Computed values

Q: What does r2SCAN+rVV10 give for cubic RbCl(110)/rhombohedral BaTiO3(11-20)?
A: The work of separation is 0.555 J/m², the shortest distance across is 2.73 Å and the interface dipole is -1.04 eV.